formula & symmetry & method & D(E) averaged from about 0.2 eV below to about 0.2 eV above E_F [states/eV per atom] & mean Fermi velocity ⟨v_F⟩ [10⁵ m/s] \\
\hline
GaInTe₂ & R3̄m & GGA-PBEsol & 0.420 & 9.417 \\